DFT results

With r²SCAN+rVV10, we obtain for Pt2 S2 Se4 Sn1 [C2, no. 5] a calculated E_g of 1.0 eV. With r²SCAN, we obtain for Al1 Ga3 Ge2 Rb4 Si2 [Imm2, no. 44] (+0.8% strain applied along the [001] axis) a cell volume per atom of 30 A^3/atom. With PET-OMat-S (machine-learned potential), we obtain for Al2 Lu1 Si2 [P-3m1, no. 164] (remark: without LO-TO splitting) a top zone-centre optical mode of 371 1/cm. Calculations on Co2 Ni3 Ti3 [P-62m, no. 189] with DFT-LDA yield a near-Fermi-level density of states (DOS, window half-width ≈ 0.2 eV) of 0.880 states/eV per atom. Calculations on Sn6SiS2O6 [R3m] with rVV10 yield a m_e* of 0.50 m₀. Calculations on As3 Bi1 Tl4 [P-43m, no. 215] with PET-OMAD-S (machine-learned potential) yield a longitudinal sound speed in the polycrystalline material of 2.727 km s⁻¹, an aggregate shear-wave velocity V_S of 1.343 km s⁻¹ and a Debye characteristic temperature from elastic data of 140.5 K. Calculations on aluminium monotelluride [R-3m, no. 166] ((0001)-plane biaxial strain: +1.5%) with r²SCANh yield a calculated E_g of 1.7 eV. With MACE-MPA-0 (machine-learned potential), we obtain for Ge2 Ni6 Si1 [P-6, no. 174] an elastic constant C44 of 91.56 GPa, a Voigt-Reuss-Hill Poisson ratio ν_VRH of 0.332, a longitudinal sound speed in the polycrystalline material of 5.733 km s⁻¹, an aggregate shear-wave velocity V_S of 2.873 km s⁻¹ and a Debye characteristic temperature from elastic data of 423.4 K. Calculations on RbAu3Ge [R3m] with PET-OMat-S (machine-learned potential) yield a highest Γ-point phonon frequency of the simulation cell of 196.6 1/cm. With PET-OMAD-S (machine-learned potential), we obtain for Sc4 Se3 Si1 [I4/mmm, no. 139] (-2% strain applied along the [100] axis) a lowest ω_opt(Γ) (< 0 if imaginary) of 91.25 1/cm. With SevenNet-0 (machine-learned potential), we obtain for Sn2Ge9Pb [P3m1] an enthalpy of formation of 0.1 eV/atom. With DFT-LDA, we obtain for Ti2Au2CuZnAl2 [P-4m2] a near-Fermi-level density of states (DOS, window half-width ≈ 0.2 eV) of 0.730 states/eV per atom. With PET-OMat-S (machine-learned potential), we obtain for Ir1 Rh1 W2 [P4/mmm, no. 123] a Voigt–Reuss–Hill shear modulus of 163.5 GPa, an isotropic Young's modulus in the Voigt–Reuss–Hill (VRH) scheme of 416.5 GPa, an elastic constant C11 of 616.1 GPa, an elastic constant C12 of 95.51 GPa, an elastic constant C13 of 207.2 GPa and an elastic constant C33 of 509.1 GPa. Calculations on Be1 S4 Te1 Zn4 [R3m, no. 160] (-1.2% strain applied along the [11-20] axis) with HSE (remark: without LO-TO splitting) yield a top zone-centre optical mode of 601 1/cm. Calculations on Ba1 Ga2 H6 [R3m, no. 160] with r²SCAN+D3(BJ) yield a lowest ω_opt(Γ) (< 0 if imaginary) of -305.7 1/cm. With TPSS, we obtain for Cs2 Mg1 Te4 Ti1 [I-42m, no. 121] a cell volume per atom of 39 A^3/atom.